{"formula": "amorphous HfO2 with 6.7 OH per nm²", "case": "Si3H8 adsorbed, 1.19 nm² cell, gas at 10 Pa", "xc": "transition-state theory on ωB97M-V//r2SCAN+rVV10", "remark": "not checked against measurements; one patch of a glass that a learned potential made", "log10 of the fractional coverage of physisorbed or chemisorbed intact molecules in equilibrium with the gas at 250 °C, not counting reactions": -5.2}